Calculated properties

## ordered ZnTe0.25S0.25Se0.5 in P1
HSE06 results
remark: doubtful: it includes the strain energy of another functional's geometry
total energy with respect to the Pm configuration with 62% unlike-atom pairs: -3.890 meV atom⁻¹

## Al3SiCP2N in P1
PBEsol results
total energy with respect to the Pm configuration with 62% unlike-atom pairs: 118.5 meV atom⁻¹